Computed values

* TaNSe [R-3m, No. 166]: r2SCAN+rVV10 bulk modulus 65 GPa
* CuAu3Ga [P-1, No. 2]: DFT (r2SCAN) bulk modulus 139 GPa
* Hf3Ni2AuZn3 [P-62m, No. 189]: DFT (r2SCAN) bulk modulus 152 GPa
* Ni4Ge3Si [Pm, No. 6]: DFT (r2SCAN) bulk modulus 156 GPa
* Mn2FeB2 [Cmmm, No. 65]: DFT (r2SCAN) bulk modulus 212 GPa
* Nd5As4O12Cl3 [P2/c, No. 13]: DFT (r2SCAN) bulk modulus 74 GPa
* MnFe [Imma, No. 74]: DFT (r2SCAN) bulk modulus 115 GPa
* Zr2MoCu [P4/mmm, No. 123]: DFT (r2SCAN) bulk modulus 132 GPa